lead niobate (PbNb2O6) (Pnma) by r²SCAN → heat of formation -2.6 eV/atom
Lu3Pd (Pnma) by r²SCAN → cell volume per atom 26 Å³ per atom
Zr5Sn3S (P63/mcm), (10-12) surface by r²SCAN → surface formation energy 1.5 J m-2
Al5Mn2 (P63/mmc), (21-30) slab by r²SCAN → surface formation energy 1.6 J m-2
Hf5Hg3 (I4/mcm), (211) slab by r²SCAN → surface formation energy 1.7 J m-2
BiSe3Te (P1) by r²SCAN+rVV10 → shear modulus G 8 GPa, elastic modulus (E) 22 GPa
Zr2NbC2 (C2/m), (010) surface by the study of adsorption in HSE06 (starting from r²SCAN's structures) → HSE06 adsorption energy of H -1.095 eV
CuF11NaZr2 (P-1) by r²SCAN+U → calculated minimum direct band gap 3.32 eV
Zn2BeO3 (Imm2) by r²SCAN → K0 168 GPa
O28Si7WY8 (Cm) by r²SCAN0 → cell volume per atom 13 Å³ per atom
Te3Tl2Zr (C2/m) by r²SCAN+rVV10 → cell volume per atom 33 Å³ per atom
BrI2PZn3 (Pm) by r²SCAN+rVV10 → shear modulus G 16 GPa, elastic modulus (E) 41 GPa
I4Pt4Te3 (P-1) by HSE06+D3 → cell volume per atom 28 Å³ per atom
olivine AsLiNiO4 by r²SCAN → cell volume per atom 10 Å³ per atom
Ru5Tc2W (Amm2) by r²SCAN → total magnetic moment per atom 0.0 Bohr magnetons per atom
TaTi3 (Fm-3m) by r²SCAN → cell volume per atom 17 Å³ per atom